DFT results

With ωB97X, we obtain for B8P5Sb3 [Pm] a computed band gap of 5.53 eV. With DFT-HSE06, we obtain for MgYAu2Cd2 [P-3m1] (+1.5% biaxial strain in the (0001) plane, other dimensions held) a computed band gap of 0.00 eV. Calculations on LuBiO₄ [C2/c] with DFT-HSE06 yield a computed band gap of 2.27 eV. Calculations on MoGeO2 [R-3m] (-1% uniaxial strain along [11-20]) with DFT (LDA) yield a computed band gap of 0.00 eV. With AM05, we obtain for Cd2TaAlB8 [P6/mmm] a computed band gap of 0.00 eV. Calculations on 3R-WS₂ (+3% biaxial strain in the (0001) plane) with HLE16 yield a computed band gap of 0.69 eV. Experimentally, unstrained WS2 (3R, R3m) has an optical gap of 2.07 eV. Calculations on Ni3CuAl4 [P4/mmm] with DFT (LDA) yield a computed band gap of 0.00 eV. With DFT-HSE06, we obtain for Sr₃Sc₂O₅S [P4/mmm] a computed band gap of 4.67 eV.